Computed values

single O vacancy in the near-interface region of an amorphous SiO2/(-201)-oriented β-Ga2O3 structure, 4.2 Å from interface 2 in a-SiO2, coordinated by 2 Si
functional: HSE06 hybrid DFT
remark: one site in one model; this method missed its lab check
(+2/+1) defect level above EV of β-Ga2O3: 3.15 eV
transition level below conduction band of β-Ga2O3 (+2/+1): 1.04 eV
E(+2/+1) − EV, with EV of amorphous SiO2: 3.64 eV
EC − Et (+2/+1, a-SiO2): 3.84 eV
(+1/0) defect level above EV of β-Ga2O3: 3.35 eV
transition level below conduction band of β-Ga2O3 (+1/0): 0.84 eV

H-transfer step from adsorbed CH3CHCHC to the Ir(100) surface, CH3CHCHC* → CH2CHCHC* + H*
functional: rev-vdW-DF2
C–H distance in the transition state, breaking bond: 1.49 Å
transition-state imaginary-mode wavenumber with immobile slab atoms, sign dropped: 846 cm^-1
net QTAIM charge on the adsorbate in the transition state: -0.38 e
zero-point energy correction to the forward activation energy: -0.17 eV

bilayer of ZrSSe (S-Zr-Se from the bottom) on ZrSSe (Se-Zr-S from the bottom) in AcB CaB stacking, stacking notation starts at the bottom, capitals mark anions
functional: rev-vdW-DF2 with spin-orbit coupling
remark: not checked against measurements
V_top − V_bottom (mean electrostatic potential at each layer's atoms): -13.4 mV

Mn substituting for Ti at the coincidence interface of C54 TiSi2(001) with bcc Ta(110), one solute atom per 1.18 nm², matched at 6:15 surface cells, rotated by 10.7°, Ta strained by 1.6% and 0.2%, with a the shortest axis and c the longest
functional: RPBE
remark: the same calculation in r2SCAN missed its lab check; an idealized interface, with no sites tried inside the Ta; the conductor would break within itself first
change in Griffith work of interfacial separation per solute atom (Rice-Wang, negative if embrittling), solute on the TiSi2 fracture surface: -0.06 eV